Computed values

Task: estimate the HSE06 result for Ti<sub>3</sub>NiN (space group Cmcm).
Answer: density of states within about 0.2 eV of the Fermi energy 0.406 states/eV per atom

Q: What does r2SCAN+D3(BJ) give for TiSn<sub>2</sub>S<sub>5</sub>Se (space group P3m1)?
A: The m<sub>h</sub>* (harmonic average over directions) is 0.192 m0.

Task: estimate the r²SCAN result for Li<sub>2</sub>InBiTe<sub>4</sub> (space group P2/m).
Answer: mean atomic volume 29 Å³/atom

Task: estimate the PET-OMAD-S (machine-learned potential) result for TaTi<sub>2</sub>AlB<sub>8</sub> (space group P6/mmm).
Answer: lowest optical phonon frequency at Γ (imaginary shown as negative) 131.5 cm-1

Task: estimate the SCAN result for In<sub>3</sub>GaP<sub>3</sub>Bi (space group Pmm2).
Answer: density of states within about 0.2 eV of the Fermi energy 0.036 states/eV per atom

Task: estimate the PBEsol result for L10 MnPd (space group P4/mmm) (remark: not the ground state).
Answer: lowest optical phonon frequency at Γ (imaginary shown as negative) 192.9 cm-1

Q: What does HSE06 give for Be<sub>2</sub>CdSSe<sub>2</sub> (space group Cmc2<sub>1</sub>)?
A: The calculated lowest direct band-gap energy E<sub>dir</sub> is 3.598 eV.

Task: estimate the r²SCAN result for Li<sub>2</sub>PdCu<sub>9</sub> (space group P-3m1).
Answer: speed of sound (longitudinal, polycrystalline) 4.798 km s⁻¹, aggregate shear-wave velocity V<sub>S</sub> 2.341 km s⁻¹ and θ<sub>D</sub>^el 343.0 K